{"formula": "gaseous Ni", "case": "name: nickel atom", "xc": "ωB97M-V//ωB97X-D3(BJ)", "remark": "not checked against measurements", "adiabatic electron affinity (EA_a) [eV]": 1.06}
{"formula": "parallel bilayer of SnS2 on HfS2 midway between AbC AbC and AbC BcA stacking", "case": "stacking listed bottom to top, anions in uppercase, layers strained to a common in-plane lattice constant", "xc": "HSE06-D3(BJ) on r2SCAN+rVV10 geometries", "remark": "not checked against measurements", "electrostatic potential of the top vacuum region relative to the bottom one [mV]": -12.0}